DFT results

At the DFT-r2SCAN level, YBa2O3F (No. 129) shows an effective mass of holes in the a–b plane of 1.0 mₑ.
At the r2SCAN+rVV10 level, UPb2LiS5 (No. 36) shows a hole effective mass along [100] of 0.39 mₑ, a mh* along c of 1.8 mₑ and a hole effective mass along the b axis of 5.0 mₑ.